Within r2SCAN on r2SCAN+rVV10 geometries, a free-standing (0001) film of 7 cation layers cut from α (corundum, R-3c) Al2O3 (indexed on a 4.8 × 4.8 × 13.0 Å cell, 2×2 cell, bare) (remark: not checked against measurements) is found to have a surface energy γ (mean of both faces) of 1.92 J/m2, an energy relative to the bulk α (corundum, R-3c) phase of 334.1 meV per cation and an absolute value of the vacuum-level discontinuity across the film of 0.01 eV.